First-principles data

According to rev-vdW-DF2, the reaction Mo(acac)3* → Mo(CH3C(O)CC(CH3)O)(acac)2* + H* on Mo(110) precovered with 14.3 Zn per nm² (1.75 nm² cell, acac: acetylacetonate) has a C-H distance in the transition state (breaking bond) of 1.86 Å, a magnitude of the transition state's imaginary frequency (rigid slab) of 739 cm-1, a net Bader charge on the adsorbate in the transition state of -0.88 e and a zero-point correction to the forward barrier of -0.22 eV.
At the r²SCAN level, an O atom (bonded to 2 Ga and 1 Zn; 2.72 Å from the defect) at an O vacancy (charge 0; the missing O was bonded to 1 Ga and 3 Zn; nearest metals Zn at 1.6 Å, Ga at 1.7 Å, Zn at 2.3 Å, Zn at 2.5 Å and In at 3.2 Å) in amorphous In-Ga-Zn-O (In:Ga:Zn = 3:2:1) (remark: such values missed their lab check; a learned potential made the glass) shows a quadrupole coupling C_Q of ¹⁷O of 5.07 MHz and a field-gradient asymmetry η of 0.80.
At the r2SCAN+rVV10 level, a free-standing (110) film of 2 cation layers cut from tetragonal (P42/nmc) ZrO2 (indexed on a 3.6 × 3.6 × 5.2 Å cell, in-plane lattice relaxed, with areas as cut, bare) (remark: not checked against measurements) shows an energy of the crystal that it was cut from relative to the bulk monoclinic (P21/c) phase of 60.9 meV per cation.
According to r²SCAN, GaAlAs2:Cd (P-4m2, [Cd] = 3.4×10²⁰ cm⁻³, 3.12% of Ga sites) (ordered alloy, periodically repeated neutral dopants, lattice constants fixed at the undoped r2SCAN values, no SOC) (remark: the same calculation in HSE06 missed its lab check) has a rise of the absorption edge (undoped host with as many holes in rigid bands) of 0.169 eV, an optical effective mass (undoped host with as many holes in rigid bands) of 0.467 m_e and a unscreened plasma energy (undoped host with as many holes in rigid bands) of 1.00 eV.
At the GGA-PBEsol level, Pca2_1 Hf0.5Zr0.5O2:(Ga,Sc) with 3.12% Ga and 3.12% Sc on the cation sublattice and 1.56% charge-compensating V_O on the O sublattice (unstressed, disorder represented by a single Hf15Zr15GaScO63 quasirandom cell) (remark: not checked against measurements) shows a mean optical permittivity of 5.28.
At the r2SCAN+rVV10 level, the reaction C2H5* → C2H5(g) (desorption of a radical) at a surface Ga atom on otherwise clean GaAs(001) with the α variant of the centred 4×4 reconstruction (a neighbouring As bears nothing, the dimer is the middle one of its block, 1.28 nm² cell) shows a length of the Ga-C bond before it breaks of 1.98 Å.
According to PBEsol ΔSCF on r2SCAN+rVV10 geometries, a C atom (bonded to H, 2 C and Mo, and to Co of the surface) of intact adsorbed Mo(C6H6)2 on bare Co(0001) (coverage 1.19 per nm²) (remark: its lab check passed, but had no case like this; partly dissociated, with a bond stretched by over 18%) has a core-level C 1s binding energy (from the Fermi level, calibrated to one measured line) of 284.31 eV.
At the r2SCAN+rVV10 with HSE06 band edges level, K_Mo in hexagonal molybdenum ditelluride shows a zero phonon line (hole capture at charge -2) of 0.73 eV, a relaxation energy (hole capture at charge -2) of 0.07 eV and an emission width at 300 K (hole capture at charge -2) of 0.14 eV.
According to r2SCAN with HSE06 band edges, vanadium replacing aluminum in ordered Ga0.75Al0.25P [P-43m, #215] (alloy with an ordered atomic arrangement) (remark: such peaks were too low in GaN; this method missed its lab check on levels) has an emission peak if radiative (hole capture at charge -1) of 1.67 eV.
According to HSE, Nb on Sc's site in cubic Sc2O3 [Ia-3] (on the 8a site with 6 O neighbours at a mean 2.12 Å) (remark: less sure for a partly filled d or f shell; the host's gap may be too narrow) has a transition level above valence band (+2/+1) of 3.57 eV, a transition level below conduction band (+2/+1) of 2.14 eV, a transition level above valence band (+1/0) of 4.46 eV, a transition level below conduction band (+1/0) of 1.25 eV, a transition level above valence band (0/-1) of 5.03 eV and a transition level below conduction band (0/-1) of 0.68 eV.
At the r²SCAN level, an O atom (bonded to 2 Ga and 2 Zn; 3.92 Å from the defect) at an O vacancy holding one H (charge -1; as H on metal; the missing O was bonded to 4 Zn; nearest metals Zn at 1.7 Å, Zn at 2.0 Å, Zn at 2.3 Å, Zn at 2.7 Å and Zn at 3.3 Å) in amorphous oxide of Ga and Zn in the atomic ratio 1:2 (remark: such values missed their lab check; a learned potential made the glass; it may ionize in a larger cell; metals trap two of the electrons, and in HSE06 such forms are almost never as stable as charge +1; includes a lasting rearrangement of the glass) shows a quadrupole coupling C_Q of ¹⁷O of -3.11 MHz and a field-gradient asymmetry η of 0.14.
According to r²SCAN, interstitial Si near the interface of SiO2 on Si(001) (model 3) (on the amorphous SiO2 side of interface 1 at 4.2 Å, 4 O neighbours in the +2 state and 3 O + 1 Si in the 0 state) (remark: one site in one model; one charge is only metastable; the defect moves or rebonds away from this site; the same calculation in HSE06 missed its lab check) has a transition level above valence band of Si (+2/+1) of -1.12 eV and a transition level above valence band of Si (+1/0) of -0.09 eV.
At the r²SCAN level, Si_Hf in hafnon (hafnium silicate) (spin magnetic moments of 2 and 1 μB in charge states +2 and +1, respectively) (remark: the same atoms are lower as another defect; one charge would lose its carrier to a band; such energies were too low in their lab check) shows a vertical emission energy if radiative (electron capture at charge +2) of 5.81 eV and a vertical photoionization energy (hole release from charge +2) of 0.18 eV.
According to r²SCAN, an Al_Si-As_Si pair in α-quartz silica (spin magnetic moments of 0 and 1 μB in charge states 0 and -1, respectively) (remark: one charge is never the lowest (negative U); this method missed its lab check) has a transition level above valence band (0/-1) of 4.57 eV and a transition level below conduction band (0/-1) of 2.04 eV.
According to optB86b-vdW on r2SCAN geometries, Sb on Nb's site in NbSi2 [P6222] (rich limits set by the pure elements or spontaneous vacancies, ignoring other compounds) (remark: not checked against measurements) has a solution energy (Nb-rich, Sb from bulk Sb) of 5.56 eV and a solution energy (Si-rich, Sb from bulk Sb) of 3.96 eV.
According to RPBE on r2SCAN+rVV10 geometries, a short-circuited TiN(111)/Hf0.5Zr0.5O2(001)/TiN(111) capacitor with a polar Pca2_1 film and N-terminated electrodes (8 cation planes thick, ordered alloy, rock-salt TiN strained to fit the film, abrupt single-domain model, polarization counted from cubic fluorite, with 1/2 O removed for each outermost cation at its top interface) (remark: not checked against measurements; an electrode reconstructed) has a difference between the polarities in the two interfaces' mean electron barrier (polarized up minus down) of -0.73 eV and an energy difference between the polarities (polarized up minus down) of -0.66 J/m².